Calculated properties

Task: estimate the r2SCAN meta-GGA result for ScSeS (space group P-1).
Answer: lattice thermal conductivity along a at 300 K by the Boltzmann equation in r2SCAN 3.01 W/(m K), lattice thermal conductivity along b at 300 K by the Boltzmann equation in r2SCAN 2.95 W/(m K), lattice thermal conductivity along c at 300 K by the Boltzmann equation in r2SCAN 2.49 W/(m K), free path beyond which half of the heat is carried at 300 K by the Boltzmann equation in r2SCAN 12.5 nm, mean lattice thermal conductivity with one isotope of each element at 300 K by the Boltzmann equation in r2SCAN 2.75 W/(m K) and share of the heat-carrying phonons' scattering that is by four-phonon collisions at 300 K by the Boltzmann equation in r2SCAN 7.6 %

Task: estimate the DD-r2SCANH with spin-orbit coupling result for AgCuHgZnI₆ (space group C2).
Answer: calculated band gap 2.39 eV

Q: What does r2SCAN+rVV10 give for AgScS₂ (space group R3m)?
A: The net moment is 0.00 μB per atom.

Task: estimate the the Boltzmann equation for a metal (on r2SCAN's electron-phonon coupling, with PBEsol's spin-orbit correction) result for Rh₃InBi₂ (space group P6₃/mcm) (spin-orbit: if heavy).
Answer: phonon-limited resistivity at 300 K in r2SCAN, with any correction for spin-orbit coupling 28.05 μΩ cm, phonon-limited resistivity at 300 K along the best direction 10.55 μΩ cm, ratio of the highest to the lowest resistivity by direction 15.53, mean free path of electrons at 300 K in r2SCAN, with any correction for spin-orbit coupling 6.1 nm, Drude lifetime of the electrons at 300 K in r2SCAN, with any correction for spin-orbit coupling 9.5 fs and resistivity at 300 K of a square wire 8 nm wide in r2SCAN, with any correction for spin-orbit coupling 12.9 μΩ cm

Q: What does r2SCAN meta-GGA give for PdGa₂ (space group Fm-3m)?
A: The density is 7.86 g/cm³, the energy above competing phases is 18 meV/atom, the cohesive energy is 3.69 eV/atom and the states at Fermi level is 0.36 per eV per atom.

Task: estimate the r2SCAN meta-GGA result for lead monoxide (space group Ibam).
Answer: net moment 0.00 μB per atom

Task: estimate the r2SCAN meta-GGA result for MgCoO₂ (space group P3m1).
Answer: calculated band gap 1.35 eV

Q: What does phonons alone in r2SCAN, at 300 K give for C14 Laves phase ScTc₂ (space group P6₃/mmc)?
A: The mean free path of electrons at 300 K is 1.6 nm.